DFT results

With PET-OMAD-S (machine-learned potential), we obtain for TaTi₃V₆W₂ (space group R3m) a K_0 of 165 GPa.

With optB86b-vdW, we obtain for the (101) Bi₂Ti surface (space group I4/mcm) (11.2 Å slab) (remark: doubtful: it includes the strain energy of another functional's geometry) a surface energy γ of 0.90 J/m².

In the lab, undoped ZnTiO3 (R-3) shows a band gap of 3.06 eV. Calculations on Mo substituting for Ti in ilmenite-type ZnTiO3 (space group R-3) (1 in 8) with TPSSh yield a calculated widest DOS gap near the Fermi level E_F of 2.340 eV, a calculated occupied-unoccupied gap of 0.887 eV, a cell spin magnetic moment of 2 Bohr magnetons and a highest spin magnetic moment among all atomic sites of 1.525 Bohr magnetons.

With SevenNet-l3i5 (machine-learned potential), we obtain for CrMo₈ (space group I4/mmm) a Hill shear modulus of 36.32 GPa, a modulus of elasticity (Hill average) of 104.2 GPa, an elastic stiffness coefficient c11 of 339.4 GPa, an elastic stiffness coefficient c12 of 221.5 GPa, an elastic stiffness coefficient c13 of 223.6 GPa and an elastic stiffness coefficient c33 of 354.1 GPa.

Calculations on the (101̄0) InMg₂Y₃ surface (space group P3̄m1) (9.1 Å slab) with SOGGA yield a surface energy γ of 1.28 J/m².

Experiment gives undoped YVO4 (I41/amd) a band gap of 3.8 eV. With r2SCAN0, we obtain for Pb incorporated on the vanadium sublattice in fergusonite yttrium orthovanadate (substitution level 1/4) a calculated widest DOS gap near the Fermi level E_F of 3.829 eV, a calculated occupied-unoccupied gap of 0.000 eV, a cell spin magnetic moment of 1 Bohr magnetons and a highest spin magnetic moment among all atomic sites of 0.212 Bohr magnetons.

Calculations on a neutral Cu-on-Ge antisite in YCu6Ge2 (space group P4/mmm) (36-atom cell) with r2SCAN yield a density of states N(E) averaged over approximately E_F ± 0.4 eV of 0.327 states/eV per atom.

With optB88-vdW, we obtain for In substituting for Sn (site 2 of 4) in Au5GaSn4 (space group P1) (1 in 12) a density of states N(E) averaged over approximately E_F ± 0.4 eV of 0.394 states/eV per atom.

Calculations on the (010) surface of IrCo (space group Pnma) (8.4 Å film) with HSE06 yield a WF of 4.98 eV.

With SCAN+rVV10, we obtain for Mn incorporated on the Si sublattice in chalcopyrite cadmium silicon phosphide (substitution level 1/10) a cell spin magnetic moment of 3 Bohr magnetons and a highest spin magnetic moment among all atomic sites of 3.445 Bohr magnetons.

With HSE12, we obtain for a (101̄0)-oriented slab of Al₃NiTi₂ (about 9 Å thick, orientation given in the ordered crystal's axes, with copper in place of the outermost aluminum) a density of states N(E) averaged over approximately E_F ± 0.2 eV of 0.260 states/eV per atom, a spin polarization P close to the Fermi level of 14.45 % and a highest spin magnetic moment among all atomic sites of 1.436 Bohr magnetons.

Calculations on Ti incorporated on the In sublattice in indium phosphate (InPO₄) (space group I4₁/amd) (substitution level 1/8) with r2SCAN+rVV10 yield a cell spin magnetic moment of 1 Bohr magnetons and a highest spin magnetic moment among all atomic sites of 0.844 Bohr magnetons.

With optB86b-vdW, we obtain for InNbZr₂ (space group P4/mmm) (remark: doubtful: it includes the strain energy of another functional's geometry) a formation energy per atom of -0.19 eV per atom.

Calculations on a neutral Ca-on-Sc antisite in CaSc2In9 (space group P4/mmm) (24-atom cell) with r2SCAN yield a mean outward NN displacement Δr around the defect of 0.038 Å and a maximum change in position of a host atom of 0.070 Å.

With GAM, we obtain for the (0001) Mo₂Ti₂V surface (space group R3̄m) (9.0 Å slab) a WF of 3.31 eV.

Calculations on Ti2Nb4CN5 (space group P1) with r2SCAN yield a density of states N(E) averaged over approximately E_F ± 0.4 eV of 0.420 states/eV per atom.

Calculations on C₂Hf₃N₃Zr₂ (space group I4mm) with PBEsol yield an elastic stiffness coefficient c33 of 575.8 GPa, an elastic stiffness coefficient c44 of 166.3 GPa, a Poisson's ratio (Hill) of 0.210, a longitudinal acoustic velocity (polycrystalline average) of 6.893 km/s, a S-wave velocity of the polycrystalline material of 4.178 km/s and a θ_D from elastic constants of 602.0 K.

With HSE06, we obtain for CuLuO₂ (space group P6₃/mmc) an a-axis length of 3.445 Å and a unit cell dimension c of 11.42 Å.

With HISS, we obtain for CuSr₂ (space group Pnma) a density of states N(E) averaged over approximately E_F ± 0.4 eV of 0.656 states/eV per atom.

In the lab, undoped Al2O3 (phase not stated) shows a band gap of 8.9 eV. Calculations on Pb incorporated on the Al sublattice in alumina (Al₂O₃) (space group Pbcn) (substitution level 1/16) with HSE06 yield a calculated widest DOS gap near the Fermi level E_F of 2.825 eV, a calculated occupied-unoccupied gap of 1.058 eV, a cell spin magnetic moment of 1 Bohr magnetons and a highest spin magnetic moment among all atomic sites of 0.349 Bohr magnetons.

Calculations on the (110) surface plane of silver metaborate (AgBO₂) (space group I4̄2d) (11.5 Å slab) with LDA yield an EA of 4.76 eV.

Calculations on a 2D sheet of F₂OPt (space group Pca2₁) (1-layer slab) with HSE06+D3 yield an EA of 8.05 eV.

Calculations on NbPSc (space group Pnma) with PBEsol+DMFT yield a max. long-lived d moment (PM state) of 0.093 Bohr magnetons, a largest instantaneous d-shell magnetic moment of 1.722 Bohr magnetons and a quasiparticle mass enhancement of 1.054.

Calculations on a neutral Y vacancy in O₁₂UY₆ (space group R3̄) (38-site supercell) with GAM yield a cell spin magnetic moment of 2.999 Bohr magnetons and a highest spin magnetic moment among all atomic sites of 0.513 Bohr magnetons.